Simulation summary

MACE-MPA-0 (machine-learned potential) predicts that Cl on the Se site (site 1 of 2) in Sc₅SbSe₄ (C2/m, #12) (1 of 12 replaced) has a substitution energy of 0.8 eV.
DFT-r2SCAN predicts that Co₃Zn(110) (P4/mmm, #123) (8.9-Å-thick slab) has a mean distance to the nearest neighbour of 2.454 Å, a distance between the film's outermost nuclei of 7.555 Å and a shortest distance between two atoms of 2.387 Å.
DFT-PBEsol predicts that Nd₂CN₂O₂(10-11) (P-3m1, #164) (6.2-Å-thick slab) has a mean distance to the nearest neighbour of 1.773 Å, a distance between the film's outermost nuclei of 4.330 Å and a shortest distance between two atoms of 1.207 Å.
DFT-PBEsol predicts that Ga on the In site (10-fold site) in Ag₄In₅ (C2/m, #12) (1 of 15 replaced) has a substitution energy of 0.0 eV.
rev-vdW-DF2 predicts that a neutral Se vacancy (site 2 of 3) in Pt4SSe3Te4 (Pm) (24-atom cell, from the pure elements) has a formation energy of 1.6 eV.
evGW0@PBEsol predicts that TlGaSe₂ (I4/mcm, #140) has a calculated smallest direct gap of 1.162 eV.
DFT-HSE06 gives YSc₄Ir₅(110) (P4/mmm, #123) (9.1-Å-thick slab) (remark: doubtful: it includes the strain energy of another functional's geometry) a surface energy of 2.1 J/m2.
SevenNet-0 (machine-learned potential) gives Li8Pb3 (C2/m) a formation energy of -0.3 eV/atom.
DFT (LDA) gives Co₃Si₂(10-10) (P-3m1, #164) (9.7-Å-thick slab) a density of states within about 0.2 eV of the Fermi level of 0.786 states/eV per atom.
OFR2 gives Ga substituting for Al (14-fold site) in PtNi2Al3 (P4/mmm) (1 in 12) a density of states within about 0.4 eV of the Fermi level of 0.407 states/eV per atom.
r2SCAN+rVV10 gives a neutral Re-on-S antisite (site 2 of 4) in TaNb2ReS8 (Imm2) (24-atom cell) a density of states within about 0.4 eV of the Fermi level of 0.317 states/eV per atom.
DFT-HSE06 gives Au₅Ag₂Al(100) (Pbam, #55) (11.2-Å-thick slab) a work function of 4.6 eV.
r2SCAN+D3(BJ) predicts that N on the S site (site 2 of 7) in Hf₂Nb₂S₇Te (Cm, #8) (1 of 14 replaced) has a density of states within about 0.4 eV of the Fermi level of 0.383 states/eV per atom.
DFT-r2SCAN gives V₂Mn₃Al (P4/mmm, #123) (remark: doubtful) a lattice constant a of 3.041 Å, a lattice constant c of 8.882 Å, a density of 5.936 g/cm³, a mean distance to the nearest neighbour of 2.587 Å and a shortest distance between two atoms of 2.563 Å.
DFT-r2SCAN gives CrWCN(11-20) (P3m1, #156) (4.2-Å-thick slab) (remark: doubtful: it includes the strain energy of another functional's geometry) a surface energy of 3.2 J/m2.
PET-OMAD-S (machine-learned potential) gives SrAuSbSe₃ (P2₁/m, #11) a formation energy of -0.8 eV/atom.
DFT-HSE06 predicts that a neutral S vacancy (site 3 of 4) in CdZn3S4 (Cm) (32-atom cell) has a mean outward shift of the defect site's first shell of neighbours of -0.129 Å and a largest shift of a host atom of 0.730 Å.
DFT-HSE06 gives FrLuS2 (R-3m) a calculated smallest direct gap of 3.319 eV.
DFT (LDA) predicts that a 2D slab of Hf₂Pt₂S₃Se₅ (remark: doubtful) has an electron affinity of 5.2 eV.
HISS predicts that a neutral Nb-on-Zr antisite defect in ZrNbB₂ (Amm2, #38) (supercell size: 28 atoms) has a density of states within about 0.4 eV of the Fermi level of 0.245 states/eV per atom.
DFT-HSE06 gives P substituting for O (site 4 of 4) in SnAl4O7 (Pmn21) (1 in 28) a calculated widest gap near the Fermi level of 2.264 eV, a calculated gap between filled and empty levels of 2.264 eV, a net spin moment of the cell of 1 μB and a largest spin moment on one atom of 0.428 μB.
DFT-HSE06 predicts that Cd on the Mg site in CaMg₄Sn₃ (P4/mmm, #123) (25% Cd-doped) has a density of states within about 0.4 eV of the Fermi level of 0.200 states/eV per atom.
vdW-DF-cx gives the neutral La vacancy (next to 2 P, 1 Sb and 3 Te) in La₈SbP₃Te₄ (R-3m, #166) (supercell size: 32 atoms) a density of states within about 0.4 eV of the Fermi level of 0.370 states/eV per atom.
DFT-PBEsol predicts that the neutral Yb vacancy in cubic Laves phase YbIr₂ (24-atom host supercell, Yb-rich regime) has a formation energy of 4.8 eV.